Calculated properties

RhTiSi (Pnma) was studied in r2SCAN, where its bulk modulus equals 202 GPa.
NiCl₃ (P312) was studied in r2SCAN+U+rVV10, where its hole mass (in the ab plane) equals 4.8 m_e.
SnGa₂GeS₆ (Fdd2) was studied in HSE06, where its calculated band gap equals 2.19 eV.
Within r2SCAN+U shifted to the HSE06 gap, ScMnTlF₆ (P312) is found to have a refractive index at 589 nm (across c) of 1.56 and a refractive index at 589 nm (along c) of 1.55.